| Crystal | Case | Functional | Remark | Core-level Ti 2p3/2 binding-energy shift (relative to the substrate's own line) [eV] |
|---|---|---|---|---|
| hydroxylated (001) face of anatase-phase TiO₂ bearing 4.7 terminal OH groups per square nanometer | surface Ti atom (bonded to 5 O, and to S of the adsorbate; 1.6 Å below the adsorbate-free surface's top heavy atom) beside intact adsorbed HexSH, coverage 0.78 × 10¹⁴ cm⁻² | HSE06 ΔSCF on r2SCAN+rVV10 geometries | its lab check passed, but had no case like this; the real surface's full reconstruction is left out; less sure for a transition metal in a compound | -0.26 |